First-principles data

When one adsorbed Cl atom on an Mo(100) substrate is calculated with GGA-PBEsol (remark: the same calculation in r2SCAN+rVV10 missed its lab check on barriers), the activation energy for adatom hopping along the easiest direction is 0.127 eV and the Ed (hopping, second easiest direction) is 0.176 eV.
When the abstraction TS for Nb(CH3)3Cl2(g) + CH3(g) → Nb(CH2)(CH3)2Cl2(g) + CH4(g) (doublet path) is calculated with ωB97X-D3(BJ), the absolute frequency of the imaginary mode is 1522 1/cm, the Σq_Hirshfeld (atoms of reactant 1) is -0.04 e and the excess of spin-up over spin-down electrons on the first reactant's atoms is 0.46.
We ran r²SCAN on an O atom (bonded to 1 In and 2 Ga; 1.61 Å from the defect) at interstitial H (charge +1; as a hydroxyl; nearest metals Ga at 2.4 Å, Ga at 2.5 Å, In at 2.6 Å, Ga at 2.7 Å and In at 3.0 Å) in amorphous In-Ga-Zn oxide (In:Ga:Zn = 1:2:1) (remark: such values missed their lab check; a learned potential made the glass) and found that its ¹⁷O quadrupolar coupling constant C_Q is 3.61 MHz and its electric field gradient asymmetry parameter is 0.41.
When the TS of the protolysis Si(CH3)3(OCH3)(g) + CH3OH(g) → Si(CH3)2(OCH3)2(g) + CH4(g) (singlet path) is calculated with ωB97X-D3(BJ), the breaking Si–C bond length is 2.24 angstrom, the Mayer bond order of the breaking Si–C bond is 0.68, the breaking H–O bond length is 1.08 angstrom, the Mayer bond order of the breaking H–O bond is 0.62, the Si-O distance (forming bond) is 1.88 angstrom and the Mayer bond order of the forming Si-O bond is 0.61.
When the Ca–Be complex (Ca_Ga–Be_Ga) in monoclinic gallium(III) oxide (charge -1, spin 1/2, on the Ga site with 4 O at a mean 1.84 Å and the Ga site with 6 O at a mean 2.00 Å, about C1 symmetry, nucleus: O with 1 Be at 1.63 Å and 2 Ga at 1.84 to 1.93 Å, 2.41 Å from the atom with the most spin) is calculated with r2SCAN on HSE06 geometries (remark: in a test radical the isotropic part was over 25% off the all-electron value), the isotropic hyperfine parameter a for ¹⁷O is -26.3 MHz and the electron–nuclear dipolar coupling constant T for ¹⁷O (A∥ = A_iso + 2T) is -24.5 MHz.
When the reaction ScCp2* + H* → Sc(Cp)* + CpH* on Sc/Si-terminated ScSi(010) (axes c < a < b) is calculated with r2SCAN+rVV10//rev-vdW-DF2 (remark: the same calculation in rev-vdW-DF2 missed its lab check; the path's real top is probably higher; only an estimate, as no saddle converged), the activation barrier with respect to the separately adsorbed reactants is 2.57 eV.
When vanadium (V, which isn't a vacancy) on Zr's site in monoclinic ZrO2 in P21/c (charge -1, spin 1, about C1 symmetry, nucleus: Zr with 7 O at 2.08 to 2.27 Å, 3.42 Å from the atom with the most spin) is calculated with HSE (remark: hardly checked against measurements for such a metal; the isotropic part lacks core polarization), the ⁹¹Zr dipolar hyperfine term T (A∥ = a_iso + 2T) is -0.28 MHz.
We ran PBE0-D3(BJ)//ωB97X-D3(BJ) on the gas-phase formation of RhCl(CO)2 and Si(CH2CHCH2)(CH3)3 from Rh(CH2CHCH2)(CO)2 and SiCl(CH3)3 via ligand exchange (remark: not checked against measurements) and found that its singlet TS enthalpy at 298 K with respect to the isolated reactants (step 2 of 2) is 109.6 kJ mol⁻¹.
We ran r2SCAN+rVV10 on r2SCAN geometries on an extra barium atom in porous organosilicate glass (SiCOH) with a 2:3 methyl-to-Si ratio (charge +2, mean over cells) (remark: not checked against measurements; the glass is a bond-switching model) and found that its Em (10 Å, from lowest-energy site) is 1.53 eV.
When I replacing Se (I_Se) in ordered ZnSe0.25S0.75 in P-43m (an ordered alloy) is calculated with DD-RSH-CAM (remark: a charge may not be stable; a further charge may be stable; this method missed its lab check), the highest stable defect charge state is 1 e and the lower limit of the stable charge states is -1 e.
When Si substituting for Ru in amorphous Ru72B28 (mean over sites) is calculated with PBEsol on r2SCAN geometries (remark: the same calculation in r2SCAN missed its lab check; a learned potential made the glass; some hops end in hardly any well; other atoms move most in some hops; some hops differ from the host atom's; sites were chosen for an easy hop of the host's atom), the ΔQ relative to Ru self-diffusion (ΔEm − Eb, vacancy mechanism, Eb > 0 for attraction) is -0.12 eV.
We ran HSE06 on r2SCAN geometries on a Zn atom (bonded to 4 O; 3.35 Å from the defect) (the lower in coupling of 2 such) at an O vacancy (charge 0; the missing O was bonded to 2 In and 2 Zn; nearest metals In at 1.7 Å, Zn at 1.9 Å, Zn at 2.1 Å, In at 2.9 Å and Zn at 3.2 Å) in amorphous In-Zn oxide (In:Zn = 1:5) (remark: such values missed their lab check; a learned potential made the glass; it may ionize in a larger cell) and found that its C_Q(⁶⁷Zn) is 14.8 MHz.